Interstitial oxygen (O_i) in polar orthorhombic hafnium oxide in Pca2_1 was studied in hybrid DFT (HSE06) (remark: the host may rearrange around O_i(+2); shallow levels aren't counted), where its highest stable charge equals 2 e.

The arsenic-oxygen pair (As_Si–O_i) in 4H-silicon carbide was studied in hybrid DFT (HSE06) (remark: shallow levels aren't counted), where its highest stable charge equals 1 e and its lowest stable charge equals -1 e.

Within hybrid DFT (HSE06), the hydrogen-hydrogen pair (H_i–H_i) in wurtzite gallium nitride in P6_3mc (remark: shallow levels aren't counted) is found to have a highest stable charge of 2 e and a lowest stable charge of 0 e.